First-principles data

r2SCAN gives a nitrogen vacancy complexed with sulfur on the nitrogen site in alpha-GaN (net charge 0 e) a Bader charge of Ga (one atom 1.4 Å from the defect's centre) of 0.94 e, a Bader charge of Ga (mean over 2 atoms 2.4 Å from the defect's centre) of 1.08 e, a Bader charge of Ga (one atom 2.5 Å from the defect's centre) of 1.54 e, a Bader charge of N (mean over 2 atoms 2.8 Å from the defect's centre) of -1.60 e, a Bader charge of N (mean over 2 atoms 2.9 Å from the defect's centre) of -1.60 e and a Bader charge of Ga (one atom 3.2 Å from the defect's centre) of 1.18 e.
r2SCAN on r2SCAN+rVV10 geometries gives a surface Ga atom (bonded to 3 O, and to O of the adsorbate; 2.0 Å below the adsorbate-free surface's top heavy atom) beside reacted MoO2Cl2 (split into ClMoO2 (on Ga and O) and Cl (on Zn)) on clean amorphous InGaZnO₄ surface (adsorbate coverage of 0.86 per nm²) (remark: one small patch, and a learned potential made the glass; other products may be lower) a Bader charge of Ga (ground state) of 1.88 e and a Bader charge of Ga (with the core hole, counting its charge) of 2.27 e.
r2SCAN predicts that interstitial gallium complexed with carbon on the oxygen site in beta-Ga₂O₃ (charge state +3, Ga site with 4 O neighbours at 1.84–1.87 Å and O site with 3 Ga neighbours at 1.84–1.94 Å) has a Bader charge of Ga (one atom 1.0 Å from the defect's centre) of 1.63 e, a Bader charge of O (one atom 1.8 Å from the defect's centre) of -1.28 e, a Bader charge of Ga (one atom 1.9 Å from the defect's centre) of 1.84 e, a Bader charge of O (one atom 2.1 Å from the defect's centre) of -1.29 e, a Bader charge of O (one atom 2.4 Å from the defect's centre) of -1.29 e and a Bader charge of Ga (one atom 2.6 Å from the defect's centre) of 1.72 e.